DFT results

rev-vdW-DF2 gives EtCOOH adsorbed on bare W(110) (0.88 intact molecules per nm²) a closest bonding distance of adsorbate C to surface W of 2.22 Å.